Crystal  Space group  System  Method  Theoretical absorption onset relative to the band gap with spin–orbit coupling [eV]  n(589 nm) with SOC  SOC-included refractive-index anisotropy Δn at 589 nm
trigonal Mg3Nb6O11  P-3m1  gap: G0W0, wavelength: 589, thickness: 500  an independent-particle absorption spectrum with spin-orbit coupling (r²SCAN, with G0W0's shift)  0.48  3.07  0.284
pucherite (BiO4V)  -  gap: HSE06, wavelength: 589, thickness: 500  an independent-particle absorption spectrum with spin-orbit coupling (r²SCAN, with HSE06's shift)  0.00  2.53  0.081
tetragonal Ag2BeSnTe4  I-4  gap: HSE06, wavelength: 589, thickness: 500  an independent-particle absorption spectrum with spin-orbit coupling (r²SCAN, with HSE06's shift)  0.21  3.28  0.665
monoclinic PbS3  P21/m  gap: HSE06, wavelength: 589, thickness: 500  an independent-particle absorption spectrum with spin-orbit coupling (r²SCAN, with HSE06's shift)  0.11  3.49  0.224
orthorhombic Cd2HgSSe2  Imm2  gap: HSE06, wavelength: 589, thickness: 500  an independent-particle absorption spectrum with spin-orbit coupling (r²SCAN, with HSE06's shift)  0.11  2.75  0.017